Calculated properties

Calculations on In substituting for Mo in MoP2 (Cmc21) (25% In) with r2SCAN+D3(BJ) yield a density of states within about 0.4 eV of the Fermi level of 0.275 states/eV per atom. Calculations on the point defect Rh(Pt)^{0} in Rh2Pt (No. 62) (24-atom cell) with HSE yield a density of states within about 0.4 eV of the Fermi level of 1.087 states/eV per atom. With HSE, we obtain for Ir4Ru5 (No. 139) a density of states within about 0.4 eV of the Fermi level of 0.714 states/eV per atom. Calculations on a neutral Nb interstitial in Y2TaNbSi2 (P-4m2) (24-atom cell) with GGA-PBEsol yield a density of states within about 0.4 eV of the Fermi level of 0.736 states/eV per atom. With GGA-PBEsol, we obtain for the point defect Ga(Fe) (site 1 of 3) in Fe2PtPd (No. 10) (1 in 16) a density of states within about 0.4 eV of the Fermi level of 0.746 states/eV per atom, a spin polarisation near the Fermi level of -45.24 %, a net spin moment of the cell of 48.85 μB and a largest spin moment on one atom of 2.947 μB. With r²SCAN, we obtain for the point defect P(Sb) (site 1 of 3) in Ca2TiPd3Sb4 (No. 21) (1 in 12) a density of states within about 0.4 eV of the Fermi level of 0.392 states/eV per atom and a spin polarisation near the Fermi level of 20.64 %. With SOGGA, we obtain for the point defect V(Ge)^{0} in Cu2ZnGeS2Te2 (No. 42) (32-atom cell) a density of states within about 0.4 eV of the Fermi level of 0.364 states/eV per atom. Calculations on the point defect V(Pt)^{0} in Nb3Mo3PtAl (No. 146) (32-atom cell) with GGA-PBEsol yield a density of states within about 0.4 eV of the Fermi level of 0.992 states/eV per atom. With HSE, we obtain for NbW2S3Se3 (No. 156) a density of states within about 0.4 eV of the Fermi level of 0.220 states/eV per atom. Calculations on Ti3Sn (No. 221) with GGA-PBEsol yield a density of states within about 0.4 eV of the Fermi level of 1.467 states/eV per atom. With AM05, we obtain for TaTi2Fe (No. 40) a density of states within about 0.4 eV of the Fermi level of 1.141 states/eV per atom. With optB86b-vdW, we obtain for MnGa3 (No. 69) a density of states within about 0.4 eV of the Fermi level of 0.529 states/eV per atom, a spin polarisation near the Fermi level of 7.07 % and a largest spin moment on one atom of 2.870 μB. With r2SCAN+D3(BJ), we obtain for the point defect Hf(Ta) (10-fold site) in Ta3S2 (No. 139) (1 in 15) a density of states within about 0.4 eV of the Fermi level of 0.472 states/eV per atom. Calculations on Ta2CoNi5Al4 (No. 139) with N12 yield a density of states within about 0.4 eV of the Fermi level of 0.676 states/eV per atom and an energy of mixing from TaCo3Al2 and TaNi3Al2 in the P4/mmm structure of 7.257 meV/atom. Calculations on La3Pd4 (No. 148) with r²SCAN yield a density of states within about 0.4 eV of the Fermi level of 0.580 states/eV per atom. Calculations on a neutral Rh-on-Sb antisite (4-fold site) in Sr2Rh4GeSb3 (P-4m2) (30-atom cell) with GGA-PBEsol yield a density of states within about 0.4 eV of the Fermi level of 0.649 states/eV per atom. With LDA, we obtain for the point defect Sr(Ba) in Ba2IrGaN (No. 123) (1 in 12) a density of states within about 0.4 eV of the Fermi level of 0.584 states/eV per atom. Calculations on TiTaWRu (No. 99) with optB86b-vdW yield a density of states within about 0.4 eV of the Fermi level of 0.584 states/eV per atom. Calculations on Ti2FePt2CuAl2 (P-4m2) with r2SCAN+rVV10 yield a density of states within about 0.4 eV of the Fermi level of 0.470 states/eV per atom, a spin polarisation near the Fermi level of 10.59 % and a largest spin moment on one atom of 2.102 μB. With GGA-PBEsol, we obtain for ScHf2TaC4 (P2/m) a density of states within about 0.4 eV of the Fermi level of 0.157 states/eV per atom. Calculations on Mo substituting for Pd (site 2 of 2) in Pd2Al (Pnma) (12.5% Mo) with MS-B86bl yield a density of states within about 0.4 eV of the Fermi level of 0.542 states/eV per atom. Calculations on the point defect Zn(As)^{0} in Pt5ZnAs (No. 123) (28-atom cell) with r²SCAN yield a density of states within about 0.4 eV of the Fermi level of 0.597 states/eV per atom. With GGA-PBEsol, we obtain for the point defect Cr(Fe) in L10 NiFe (No. 123) (1 in 16) (remark: doubtful) a density of states within about 0.4 eV of the Fermi level of 0.828 states/eV per atom, a spin polarisation near the Fermi level of -26.26 %, a net spin moment of the cell of 44.84 μB and a largest spin moment on one atom of 2.600 μB. With GGA-PBEsol, we obtain for ErCoC (No. 131) a density of states within about 0.4 eV of the Fermi level of 2.041 states/eV per atom, a spin polarisation near the Fermi level of -74.94 % and a largest spin moment on one atom of 2.670 μB. With HSE, we obtain for Mn4AlGe (Pmc21) a density of states within about 0.4 eV of the Fermi level of 0.357 states/eV per atom, a spin polarisation near the Fermi level of -27.41 % and a largest spin moment on one atom of 4.184 μB. With r2SCAN+SOC, we obtain for the point defect As(Nb) in A15 Nb3Au (1 in 24) a density of states within about 0.4 eV of the Fermi level of 1.002 states/eV per atom. With HSE, we obtain for the point defect Nb(Sc) (site 1 of 3) in Sc7P3 (No. 186) (1 in 28) a density of states within about 0.4 eV of the Fermi level of 0.532 states/eV per atom. Calculations on TaNb3Pt8 (No. 71) with r2SCAN+SOC yield a density of states within about 0.4 eV of the Fermi level of 0.422 states/eV per atom. With GGA-PBEsol, we obtain for a neutral Rh-on-Mg antisite (site 2 of 2) in SrMg2Rh (R3m) (32-atom cell) a density of states within about 0.4 eV of the Fermi level of 0.576 states/eV per atom. With LDA, we obtain for UCo4B (P6/mmm) (remark: doubtful) a density of states within about 0.4 eV of the Fermi level of 1.294 states/eV per atom, a spin polarisation near the Fermi level of -23.57 % and a largest spin moment on one atom of 0.808 μB. Calculations on the point defect Al(In) in Ti8In2C3N3 (No. 164) (25% Al) with LDA yield a density of states within about 0.4 eV of the Fermi level of 0.347 states/eV per atom. Calculations on the point defect Cu(Ti)^{0} (next to 8 Al and 4 Ti) in Ti5Cu2Al3 (No. 2) (30-atom cell) with HSE yield a density of states within about 0.4 eV of the Fermi level of 0.619 states/eV per atom.